According to HSE06, a Nb–Ga defect pair (Nb_Zr–Ga_Zr) in monoclinic zirconium(IV) oxide (P2₁/c, #14) (charge +1, spin 1/2, about C1 symmetry, nucleus: Zr with 7 O at 2.04 to 2.31 Å, 2.31 Å from the atom with the most spin) (remark: a lower, rearranged state exists) has a quadrupole coupling eQVzz/h of ⁹¹Zr of -31.0 MHz, a field-gradient asymmetry η of 0.82, a net spin on the atom (in its Voronoi cell) of -0.010 electrons, a net s spin on the atom (in its PAW sphere) of -0.002 electrons, a net p spin on the atom (in its PAW sphere) of -0.001 electrons and a net d spin on the atom (in its PAW sphere) of -0.007 electrons.
According to HSE06, a vacancy–W defect pair (V_O–W_Hf) in ordered Hf₀.₅Zr₀.₅O₂ (Pc, #7) (polar orthorhombic phase, Hf and Zr in alternate (001) planes, charge 0, spin 1, on the O site with 2 Hf and 2 Zr at a mean 2.19 Å, about C1 symmetry, nucleus: Zr with 6 O at 2.07 to 2.21 Å, 3.33 Å from the atom with the most spin) (remark: not checked against measurements) has a quadrupole coupling eQVzz/h of ⁹¹Zr of -44.4 MHz and a field-gradient asymmetry η of 0.26.